Simulation summary

| compound | symmetry | case | method | remark | surface energy [J m⁻²] | experiment |
|---|---|---|---|---|---|---|
| niggliite (PtSn) | - | (11-20)-oriented surface, thickness t = 8.2 Å | r2SCAN | doubtful: it includes the strain energy of another functional's geometry | 1.18 | - |
| CdI2-type PdTe2(10-10) slab | - | thickness t = 10.5 Å | SevenNet-0 (machine-learned potential) | - | 0.15 | - |
| Te | Cmmm | (100) surface, 6.8 Å film | PET-OMAD-S (machine-learned potential) | - | 0.20 | - |
| BaYbPBr(11-20) slab | No. 160 | thickness t = 4.4 Å | PET-OMat-S (machine-learned potential) | - | 0.48 | - |
| orthorhombic tridymite (SiO2) | No. 20 | (110)-oriented surface, thickness t = 4.4 Å | non-SCC DFTB (tight binding) | - | 0.71 | SiO2 (phase not stated): mean surface energy = 0.307 J/m² (silica) |
| ordered Ta0.5Nb0.5Se4(100) slab | No. 89 | thickness t = 12.0 Å | PET-OMAD-S (machine-learned potential) | - | 0.09 | - |
| LiH | Fm-3m | (110) surface, 12.6 Å film | MACE-MPA-0 (machine-learned potential) | - | 0.92 | - |
| Y3C2I | P-3m1 | (11-20) surface, 7.5 Å film | PBE | - | 1.13 | - |
| Ru5Ni | Pmn21 | (100) surface, 5.4 Å film | PET-OMat-S (machine-learned potential) | - | 2.96 | - |
| GaSb | I-4m2 | (100) surface, 11.1 Å film | r2SCAN | doubtful: it includes the strain energy of another functional's geometry | 0.34 | - |
| Zr2Au(100) slab | No. 139 | thickness t = 6.6 Å | PET-MAD-S 1.6 (machine-learned potential) | - | 1.98 | - |
| AgO4I | I-42m | (110) surface, 14.7 Å film | PBEsol | doubtful: it includes the strain energy of another functional's geometry | 0.07 | - |